Q: What does Boltzmann equation in PBEsol give for monoclinic Au3InO6 in C2/m (temperature: 300)?
A: The average phonon thermal conductivity at 300 K from Boltzmann transport with the PBEsol functional is 6.83 W/m-K, the lattice thermal conductivity along the least conductive direction at 300 K (BTE, PBEsol) is 1.88 W/m-K, the ratio of κ_ph in the most conductive direction to that in the least conductive (300 K, Boltzmann equation, PBEsol) is 4.96, the mean relative phonon linewidth at 300 K (BTE, PBEsol) is 2.35 % and the fraction of lattice thermal conductivity due to wave-like tunneling at 300 K from the Boltzmann transport equation with PBEsol is 3.61 %.

Task: estimate the Boltzmann equation in PBEsol result for cubic Tl2Ni2O7 in Fd-3m (temperature: 300).
Answer: average phonon thermal conductivity at 300 K from Boltzmann transport with the PBEsol functional 5.48 W/m-K, lattice thermal conductivity along the least conductive direction at 300 K (BTE, PBEsol) 5.48 W/m-K, ratio of κ_ph in the most conductive direction to that in the least conductive (300 K, Boltzmann equation, PBEsol) 1.00, mean relative phonon linewidth at 300 K (BTE, PBEsol) 1.84 % and fraction of lattice thermal conductivity due to wave-like tunneling at 300 K from the Boltzmann transport equation with PBEsol 9.50 %

Q: What does Boltzmann equation in PBEsol give for cubic Ca6CBi2 in Fm-3m (temperature: 300) (remark: without scattering by electrons)?
A: The average phonon thermal conductivity at 300 K from Boltzmann transport with the PBEsol functional is 2.36 W/m-K, the lattice thermal conductivity along the least conductive direction at 300 K (BTE, PBEsol) is 2.36 W/m-K and the ratio of κ_ph in the most conductive direction to that in the least conductive (300 K, Boltzmann equation, PBEsol) is 1.00.

Task: estimate the Boltzmann equation in PBEsol result for orthorhombic In4S3 in Pnnm (temperature: 300).
Answer: average phonon thermal conductivity at 300 K from Boltzmann transport with the PBEsol functional 0.77 W/m-K, lattice thermal conductivity along the least conductive direction at 300 K (BTE, PBEsol) 0.57 W/m-K, ratio of κ_ph in the most conductive direction to that in the least conductive (300 K, Boltzmann equation, PBEsol) 1.96, mean relative phonon linewidth at 300 K (BTE, PBEsol) 4.31 % and fraction of lattice thermal conductivity due to wave-like tunneling at 300 K from the Boltzmann transport equation with PBEsol 19.15 %